First-principles data

| Crystal | System | Theory | Remark | Result |
|---|---|---|---|---|
| gaseous RuMeF2 | name: difluoro(methyl)ruthenium | ωB97M-V//ωB97X-D3(BJ) | not checked against measurements | IP_vert 9.88 eV; vertical electron affinity EA_v 1.77 eV; EA_adiab 1.94 eV; vertical detachment energy of the anion 2.04 eV |
| gaseous Te(SiMe3)Cl | name: chloro(trimethylsilyl)tellurium | CCSD(T)//ωB97X-D3(BJ) | not checked against measurements | IP_vert 8.19 eV; IE_ad 7.97 eV; vertical electron affinity EA_v 0.60 eV; EA_adiab 1.72 eV; vertical detachment energy of the anion 2.72 eV |
| gaseous SiEt | name: ethylsilicon | CCSD(T)//ωB97X-D3(BJ) | not checked against measurements | IP_vert 7.02 eV; IE_ad 6.82 eV; vertical electron affinity EA_v 0.82 eV; vertical detachment energy of the anion 0.95 eV |
| gaseous MoCpCl(CO)3 | name: tricarbonylchloro(cyclopentadienyl)molybdenum | r2SCAN-D4//ωB97X-D3(BJ) | not checked against measurements | IP_vert 7.92 eV; IE_ad 7.56 eV; vertical electron affinity EA_v 0.89 eV; EA_adiab 1.83 eV; vertical detachment energy of the anion 2.33 eV |
| gaseous RuCl2Br2 | name: dibromodichlororuthenium | ωB97M-V//ωB97X-D3(BJ) | not checked against measurements | IP_vert 9.55 eV; IE_ad 9.50 eV; vertical electron affinity EA_v 3.13 eV; EA_adiab 4.15 eV; vertical detachment energy of the anion 4.94 eV |
| gaseous Rh(CO)(N2) | name: carbonyl(dinitrogen)rhodium | r2SCAN-D4//ωB97X-D3(BJ) | not checked against measurements | IP_vert 7.84 eV; IE_ad 7.86 eV; vertical electron affinity EA_v 1.56 eV; EA_adiab 1.98 eV; vertical detachment energy of the anion 2.07 eV |
| gaseous GaCl2(OiPr) | name: dichloro(isopropoxo)gallium | r2SCAN-D4//ωB97X-D3(BJ) | not checked against measurements | IP_vert 9.99 eV; vertical electron affinity EA_v 0.22 eV; EA_adiab 1.61 eV; vertical detachment energy of the anion 3.01 eV |
| gaseous MoOS | name: oxosulfidomolybdenum | PBE0-D3(BJ)//ωB97X-D3(BJ) | not checked against measurements | IP_vert 8.54 eV; IE_ad 8.38 eV; vertical electron affinity EA_v 2.09 eV; EA_adiab 2.37 eV; vertical detachment energy of the anion 2.62 eV |